Simulation summary

| crystal | symmetry | case | method | remark | result |
|---|---|---|---|---|---|
| one N atom on free-standing graphene with a divacancy whose 4 rim atoms each carry one H | - | - | r2SCAN+rVV10 | r2SCAN+rVV10 missed the one such barrier measured | E_TS for permeation (relative to the free atom) -0.04 eV; energy at the penetration saddle point, ½ N2 reference 4.73 eV; saddle-point energy for passage through the sheet, relative to the pristine-sheet adatom 0.41 eV |
| a-InGaZnO (In:Ga:Zn = 4:1:1) | - | In atom (bonded to 6 O; 3.10 Å from the defect) at an O vacancy holding two H (charge +2; as one H on metal and a hydroxyl; the missing O was bonded to 3 In; nearest metals In at 2.1 Å, In at 2.1 Å, In at 2.2 Å, In at 3.0 Å and In at 3.5 Å) | HSE06 on r2SCAN geometries | such values missed their lab check, which had only other elements; a learned potential made the glass; the structure isn't a minimum in HSE06 | nuclear quadrupole interaction constant C_Q(¹¹⁵In) 120 MHz |
| hydroxylated rutile SnO2(110) with terminal OH at 4.7 nm⁻² and bridging OH at 4.7 nm⁻² | - | reaction O-H* + InMe3 → O-InMe2* + CH4 (first ligand exchange), A = 1.29 nm² per surface cell | r2SCAN+rVV10 | not checked against measurements; sensitive to the slab's thickness | adsorption energy before reaction (negative if bound) -0.89 eV |
| the gas-phase dissociative ionization e⁻ + RhCp(vtms)(CO) → RhCp(vtms) + CO⁺ + 2 e⁻ | - | vtms: vinyltrimethylsilane | r2SCAN-D4//ωB97X-D3(BJ) | not checked against measurements | thermodynamic energy threshold E_thr at 0 K 15.85 eV |
| gas-phase reaction of Ti(CH3)Cl3 with HN(CH3)2 to form Ti(N(CH3)2)(CH3)Cl2 by proton transfer and HCl elimination | - | - | r2SCAN-D4//ωB97X-D3(BJ) | the same calculation in ωB97M-V missed its lab check on activation energies; the saddle lies below the separated products | enthalpy barrier at 298 K with respect to the free reactants on the singlet potential energy surface 37.7 kJ/mol |
| zinc-blende BP | F-43m | O on P's site, charge -1, O relaxed off the site | HSE06 (partly with r2SCAN force constants) + T-matrix | not checked against measurements; from a small supercell, whose images affect the defect strongly | lowest resonant phonon-scattering frequency, sharp or broad, from the scattering phase shifts 5.0 THz |
| gas-phase dissociative ionization e⁻ + Hf(OMe)4(py) → Hf(OMe)4⁺ + pyridine + 2 e⁻ | - | py: pyridine | r2SCAN-D4//ωB97X-D3(BJ) | not checked against measurements | thermodynamic energy threshold E_thr at 0 K 9.42 eV |
| the reaction Al(CH3)3* → Al(CH3)2* + CH3* on Rh(111) precovered with 1.3 acac per nm² | - | 1.57 nm² cell, acac: acetylacetonate | r2SCAN+rVV10//rev-vdW-DF2 | the same calculation in rev-vdW-DF2 missed its lab check on clean surfaces' barriers; the slab's lower magnetic state isn't used; the top lies below the separated reactants or products | activation energy from the adsorbed reactant -0.01 eV; energy of the activated complex relative to the reactant in the gas phase -2.58 eV |
| amorphous Si3N4 surface terminated with 4.3 NH2 and 4.3 NH per nm² | - | etch step (*N)2(*NH)Si(NH2) + HF(g) + NH3(g) → (*N)(*NH)SiF(NH2) + *NH + NH3(g) (HF breaking the Si-N back bond (to *N), with NH3 as the proton's relay), Si site, reactant r(Si-N) = 1.71, 1.71, 1.81, 1.85 Å, rupture of the 1.81 Å bond, A_cell = 1.16 nm² | transition-state theory on HSE06-D3(BJ)//r2SCAN+rVV10 | r2SCAN+rVV10 missed its lab check on barriers; a lower path may exist; a proton is already shared or passed in the adsorbed state; its edge-sharing tetrahedra may be unusually reactive; one patch of a glass that a learned potential made; one site of one small amorphous model; the surface is metastable, as it has a lower form | base-10 logarithm of the first-order rate constant in s⁻¹ for reaction of the adsorbed reactant at 25 °C -23.3; base-10 logarithm of the first-order rate constant in s⁻¹ for reaction of the adsorbed reactant at 250 °C -7.4; base-10 logarithm of the first-order rate constant in s⁻¹ for reaction of the adsorbed reactant at 600 °C 1.1 |
| a-InGaZnO (In:Ga:Zn = 1:2:1) | - | Ga atom (neighbours O at 1.85, 1.89, 1.92, 2.03 and 2.30 Å; nearest metal Ga at 2.92 Å), non-defective cell, melt-quench realization 8 | HSE06 ΔSCF on r2SCAN geometries | not checked against measurements; a learned potential made the glass | Ga 2p core-level binding energy shift relative to the Ga average in the defect-free film 0.28 eV |
| polar orthorhombic (Pca21) HfO2 with Nd on 6.25% of the cation sites and compensating vacancies on 1.56% of the O sites | - | one Hf30Nd2O63 quasi-random supercell as a single-domain (001) film, equibiaxial strain of 0%, Voigt axes set with 1 on the long axis and 3 on the polarization vector counted from the fluorite structure | r2SCAN+rVV10 | not checked against measurements | e33 piezoelectric coefficient -1.49 C m⁻²; e31 piezoelectric coefficient -1.54 C m⁻²; e32 piezoelectric coefficient -1.51 C m⁻²; e15 piezoelectric coefficient -0.25 C m⁻²; e24 piezoelectric coefficient 0.59 C m⁻² |
| initially unpassivated niobium (110) surface with fluorine adsorbed to an areal density of 9.8 atoms/nm² | - | removal of one surface atom as NbF5(g), surface area of 0.92 nm² per cell | rev-vdW-DF2//r2SCAN+rVV10 | not checked against measurements; an upper bound | ΔE_removal at the most favorable site found, with any ligands drawn from the surface 7.15 eV |